| formula | symmetry | system | functional | result |
|---|---|---|---|---|
| CdHg5S3Se3 | Cm | - | DFT (r2SCAN) | density 7.218 g/cm³; mean distance to the nearest neighbour 2.588 Å; lattice constant a 7.412 Å; lattice constant b 12.84 Å; lattice constant c 7.427 Å; β of the conventional cell 109.4 ° |
| intermetallic Ba2Al3 | P-1 | - | DFT (r2SCAN) | lattice constant a 6.917 Å; lattice constant b 6.918 Å; lattice constant c 7.799 Å |
| (101)-oriented intermetallic Ti5AlPb2 surface | I4/mcm | 11.6 Å thin film | PET-MAD-S 1.6 (machine-learned potential) | surface energy 1.61 J/m2 |
| intermetallic Ba3CaMg4Bi8 | I4mm | - | DFT (PBEsol) | volume 32.3 Å³/atom |
| strontium tin sulfide (SrSnS3) | Cmcm | Sb_{S} (5-fold site), 1-in-18 replacement | TASK | net spin moment of the cell 1 μB; largest spin moment on one atom 0.382 μB |
| calcium manganese fluoride (CaMnF6) | P312 | - | DFT (PBEsol) | largest spin moment on one atom 2.481 μB |
| LaPd2Al2 | P4/nmm | - | BEEF-vdW | density of states within about 0.4 eV of the Fermi level 0.726 states/eV per atom |
| Ba4CaInAl5 | P-6m2 | Hg substituting for Al (4-fold site), 1 in 20 | DFT (r2SCAN) | lattice constant a 6.057 Å; lattice constant c 10.90 Å; mean distance from the doped site to its 4 nearest neighbours 2.758 Å; change in volume per atom 0.693 % |
| Ba2In5Al3 | C222 | Sn substituting for Al (5-fold site), 1 in 9 | DFT (PBEsol) | substitution energy -0.14 eV |
| Ta2Ru | P4/mmm | - | DFT (r2SCAN) | density of states within about 0.2 eV of the Fermi level 0.763 states/eV per atom |
| Pb3Cd3S4Se2 | Cm | In_{Cd} (next to 4 S), 1-in-9 replacement | hybrid DFT (HSE06) | computed widest gap near the Fermi level 1.018 eV; computed gap between filled and empty levels 0.000 eV |
| francium copper chloride (FrCuCl3) | C2/c | V_{Cu}^0, calculated in a cell of 30 atoms | DFT (r2SCAN) | mean outward shift of the defect site's first shell of neighbours 0.357 Å; largest shift of a host atom 0.494 Å |
| magnesium nickel arsenide (MgNi2As) | Cmcm | (010) face, 14.4 Å thin film | PET-OMat-S (machine-learned potential) | surface energy 1.15 J/m2 |
| intermetallic Mg6ZnGa | C2/m | B_{i}^0, calculated in a cell of 32 atoms | DFT (r2SCAN) | largest shift of a host atom 0.134 Å |
| intermetallic Cu3Al | P63/mmc | Al_{Cu}^0, calculated in a cell of 24 atoms | hybrid DFT (HSE06) | density of states within about 0.4 eV of the Fermi level 0.236 states/eV per atom |
| CrPO4F | C2/c | N_{O} (site 1 of 2), 1-in-16 replacement | r2SCAN+rVV10 | net spin moment of the cell 7 μB; largest spin moment on one atom 1.891 μB |
| TlOCl | Pmmn | freestanding sheet, 3 layers thick | DFT (LDA) | electron affinity 6.71 eV |
| CaY2Au2CuIn3 | Cm | - | hybrid DFT (HSE06) | density of states within about 0.4 eV of the Fermi level 0.392 states/eV per atom |
| Ga4TeSe3 | Pmn21 | Al substituting for Ga (site 3 of 4), 1 in 16 | DFT (LDA) | computed widest gap near the Fermi level 0.565 eV; computed gap between filled and empty levels 0.565 eV |
| (100)-oriented CrAsTe surface | Pca21 | 6.3 Å thin film | HSE12 | computed band gap 0.91 eV |
| ZrSe2Cl2 | - | F_{Cl} in a sheet, F doping level: 25% | hybrid DFT (HSE06) | computed widest gap near the Fermi level 2.412 eV; computed gap between filled and empty levels 2.412 eV |
| Ba5Al6 | P-6m2 | K substituting for Ba (5-fold site), 1 in 15 | DFT (r2SCAN) | substitution energy 0.89 eV |
| Cd2OS | Cm | Se_{S} (site 1 of 2), Se doping level: 12.5% | DFT (LDA) | computed gap between filled and empty levels 0.029 eV |
| (110)-oriented intermetallic SrPtIn4 surface | Cmcm | 13.2 Å thin film | BEEF-vdW | work function 3.69 eV |
| platinum nickel silicide (Pt2Ni12Si7) | P-6 | - | DFT (PBEsol) | formation energy -0.60 eV/atom |
| francium sodium iron chloride (Fr2NaFeCl6) | Fm-3m | Ti_{Fe}, 1-in-4 replacement | DFT (PBEsol) | net spin moment of the cell 14 μB; largest spin moment on one atom 3.809 μB |
| intermetallic Ca3Ir2Ga | R-3c | - | DFT (r2SCAN) | lattice constant a 8.384 Å; lattice constant c 14.55 Å |
| iridium nickel boride (IrNi3B2) | - | (100) slab, roughly 11 Å in thickness, a {111} face of the cubic parent, outermost iridium substituted with rhodium | DFT (PBEsol) | density of states within about 0.2 eV of the Fermi level 0.530 states/eV per atom |
| Ga2B5N6P | R3m | - | DFT (PBEsol) | density of states within about 0.4 eV of the Fermi level 0.049 states/eV per atom |
| yttrium copper selenide (Y2CuSe) | Cmcm | (100) face, 15.4 Å thin film | DFT (r2SCAN) | surface energy 1.26 J/m2 |
| ordered Ba0.8Sr0.2O | I4/m | H_{O} (next to 4 Ba and 2 Sr), 1-in-20 replacement | DFT (r2SCAN) | lattice constant a 8.647 Å; lattice constant c 5.486 Å; mean distance from the doped site to its 6 nearest neighbours 2.850 Å; change in volume per atom 0.212 % |
| (001)-oriented intermetallic WRh4Pt4 surface | I4/mmm | 7.8 Å thin film | DFT (r2SCAN) | surface energy 2.60 J/m2 |